Simulation summary

At the r²SCAN level, tetragonal In4Ag3Sr (P4/mmm, no. 123) shows a plasma frequency of 6.16 eV, a root mean square (RMS) electron velocity on the Fermi surface of 9.49 ×10⁵ m/s, a figure of merit ρ_0λ of 13.1 ×10⁻¹⁶ Ω m², a smallest intraband plasma frequency of 4.37 eV, a maximum plasma frequency of 6.89 eV and a resistivity × MFP along the best axis of 10.7 ×10⁻¹⁶ Ω m².
According to r²SCAN, monoclinic Pd4Ni5Co2 (C2/m, no. 12) has a μ_0M of 0.79 T and a spin polarization at the Fermi level of -70 %.
According to r²SCAN, Zr6InAl (P4/mmm) has an average QTAIM atomic volume of Zr of 20.0 Å^3, an average QTAIM atomic volume of In of 28.4 Å^3 and an average QTAIM atomic volume of Al of 24.6 Å^3.
According to r²SCAN, tetragonal RhCo4Fe3 (P4/mmm, no. 123) has a Fe–Co nearest-neighbor distance of 2.44 Å and a Co–Rh nearest-neighbor distance of 2.52 Å.
At the r2SCAN shifted to the HSE06 gap level, monoclinic AlCaNaSi2O7 (P21, no. 4) shows a direct absorption onset at α = 1 μm⁻¹ of 7.03 eV, a calculated onset–gap separation (E_onset − E_gap) of 0.54 eV, a direct absorption onset at α = 10 μm⁻¹ of 7.93 eV, an absorption coefficient at 589 nm from direct transitions of 0.00 per μm and a theoretical maximum power conversion efficiency of a 0.5 μm thick solar cell from direct absorption of 0.0 %.
According to r2SCAN shifted to the HSE06 gap, christelite (Cu2Zn3(SO4)2(OH)6·4H2O) has a refractive index (589 nm, 15° from c) of 1.58, a n (λ = 589 nm, E ⊥ ac) of 1.60 and a refractive index at 589 nm for light polarized at 16° to a of 1.61.
At the r²SCAN level, orthorhombic Al3Ti12Si (Pmmm, no. 47) shows a Ti 3d PDOS at E_F (states/eV/Ti atom) of 1.15, an Al 3p PDOS at E_F (states/eV/Al atom) of 0.29 and a Si 3p PDOS at E_F (states/eV/Si atom) of 0.16.
According to r²SCAN, SrCm2F8 (C2/m) has a Cm–F nearest-neighbor distance of 2.33 Å and a Sr–F nearest-neighbor distance of 2.52 Å.